When t-ZrO2:Mn (P42/nmc) with 3.12% Mn on the cation sublattice and 1.56% charge-compensating V_O on the O sublattice (stress-free, one quasi-random Zr31MnO63 cell) is calculated with HSE06 on r2SCAN+rVV10 geometries (remark: not checked against measurements), the computed energy gap (counting any defect levels) is 4.20 eV.
We ran DFT-PBEsol on Sn:HfO2, tetragonal P42/nmc, 6.25% cation-site substitution with 1.56% O-site vacancies that are not charge-compensated (stress-free, one quasi-random Hf30Sn2O63 cell) (remark: not checked against measurements; the tetragonal cell is distorted, and is tetragonal only on average) and found that its computed energy gap (counting any defect levels) is 2.75 eV.
When tetragonal (P42/nmc) ZrO2 with Gd on 6.25% of the cation sites, Ge on 3.12% of the cation sites and compensating vacancies on 1.56% of the O sites (stress-free, one quasi-random Zr29Gd2GeO63 cell) is calculated with hybrid DFT (HSE06) (remark: not checked against measurements; 4f levels left out), the computed energy gap (counting any defect levels) is 5.72 eV.
We ran HSE06 on r2SCAN+rVV10 geometries on h-BN-like AlN with 8.33% Gd substitution on the cation sublattice, layers constrained to be planar (clamped to the wurtzite phase's (0001) plane at +2% biaxial strain, one quasi-random Al44Gd4N48 cell) (remark: this method missed its lab check; 4f levels left out) and found that its computed energy gap (counting any defect levels) is 3.60 eV.